First-principles data

When BaAu2Ga in Pnma is calculated with r2SCAN, the closest Au–Ga contact distance is 2.62 Å and the closest Ba–Au contact distance is 3.25 Å.